Computed values

1. 4H-SZn: MACE-MPA-0 (machine-learned potential) relative total energy (R3m phase taken as zero) 0.05 meV/atom
2. Cs2HgO2 [I4/mmm], -1% biaxial strain in the (001) plane: DFT (PBEsol) computed band-gap energy 2.05 eV
3. BaPbNiO3 [Imm2], at 2.5 GPa: DFT (PBEsol) (remark: doubtful) density of states N(E) averaged over approximately E_F ± 0.2 eV 0.422 states/eV per atom
4. δ-WN [P-6m2], +0.75% uniaxial strain along [11-20]: DFT (PBE) density of states N(E) averaged over approximately E_F ± 0.2 eV 0.518 states/eV per atom, ⟨v_F⟩ 6.963 10⁵ m/s, ΔE vs. the undeformed cell 0.918 meV/atom, tension-positive uniaxial stress 3.730 GPa
5. CdS [P6₃mc], on the lattice of CdSe: DFT (PBE) computed minimum direct band gap 0.779 eV; vs lab value: unstrained CdS (P63mc): band gap = 2.4 eV (295 K)
6. As₂Cd₂Sr [P3̄m1], +2.4% biaxial strain in the (0001) plane: PET-MAD-S 1.6 (machine-learned potential) ΔE vs. the undeformed cell 9.316 meV/atom, mean biaxial stress (tension positive) 2.317 GPa
7. ordered In₀.₅Ga₀.₅S [P6̄m2]: SevenNet-0+D3(BJ) (machine-learned potential) mean atomic volume 23.7 Å3/atom
8. AlGa₄TaTi₄ [C2/m]: SevenNet-l3i5 (machine-learned potential) wavenumber of the lowest-lying optical phonon at the Brillouin zone centre (negative if imaginary) 68.00 1/cm
9. ordered CoGe₀.₂₅Si₀.₇₅ [R3], +0.75% biaxial strain in the (0001) plane: GFN1-xTB (tight binding) mean atomic volume 11.7 Å3/atom
10. GaAl5P6 [Cm], -2.4% uniaxial strain along [010]: DFT (PBEsol) harmonic average of the effective mass of holes over crystal directions 0.317 m₀, ΔE vs. the undeformed cell 4.784 meV/atom, tension-positive uniaxial stress -3.154 GPa
11. SnWS4 [P2/m]: rev-vdW-DF2 bulk elastic modulus 41 GPa
12. C₂Ge₅Pb [P3m1], at 0.5 GPa: DFT (r2SCAN) density of states N(E) averaged over approximately E_F ± 0.4 eV 0.169 states/eV per atom
13. AlAs₂Ga₂Sb [Imm2], +2.25% uniaxial strain along [100]: PBE0@PBE computed minimum direct band gap 1.602 eV
14. CaY2CrO6 [R-3], -3% biaxial strain in the (0001) plane: DFT (PBEsol) density of states N(E) averaged over approximately E_F ± 0.2 eV 0.559 states/eV per atom, spin polarisation in the vicinity of the Fermi level 100 %, maximum local spin moment 1.841 Bohr magnetons, ΔE vs. the undeformed cell 26.32 meV/atom, mean biaxial stress (tension positive) -11.43 GPa
15. AlInTe₃ [P6₃/mmc], at 4 GPa: PBE+D3(BJ) (remark: doubtful) density of states N(E) averaged over approximately E_F ± 0.2 eV 0.132 states/eV per atom
16. Zn6B2C3O3 [Pmm2]: DFT (PBE) density of states N(E) averaged over approximately E_F ± 0.4 eV 0.177 states/eV per atom
17. Al₅Cu₄Ir₃ [Cmm2]: DFT (PBEsol) length of lattice vector a 4.582 Å, b-axis lattice constant 8.095 Å, cell parameter along the c axis 8.775 Å, mass density 9.854 g/cm^3, mean nearest-neighbour (NN) spacing 2.416 Å
18. PdPt [P3̄m1], on the lattice of PdNi: vdW-DF2 density of states N(E) averaged over approximately E_F ± 0.2 eV 1.942 states/eV per atom, ⟨v_F⟩ 2.674 10⁵ m/s
19. In2PAs [P-4m2], +3% biaxial strain in the (001) plane: PET-OMAD-S (machine-learned potential) ΔE vs. the undeformed cell 10.78 meV/atom, mean biaxial stress (tension positive) 2.042 GPa
20. Cs₂HgS [Fm3̄m]: PET-OMAD-S+D3(BJ) (machine-learned potential) wavenumber of the lowest-lying optical phonon at the Brillouin zone centre (negative if imaginary) 54.36 1/cm
21. C₆Ta₄TiW [C2/m], +1.2% biaxial strain in the (100) plane: DFT (PBE) computed band-gap energy 0.00 eV
22. ordered Hf₀.₂₅Zr₀.₂₅Ti₀.₅O₂ [C2/m]: DFT (PBE) mean atomic volume 11.7 Å3/atom
23. CrMnNi2As2 [P-62m], +1.5% biaxial strain in the (0001) plane: DFT (PBEsol) perpendicular strain ε_⊥ along the (0001) normal -1.566 %
24. InGa3Se4 [P3m1], +2% biaxial strain in the (0001) plane, other dimensions held: PBE+D3(BJ) (remark: doubtful: the gap is so narrow that the bands may be inverted) electron band mass 0.06 m₀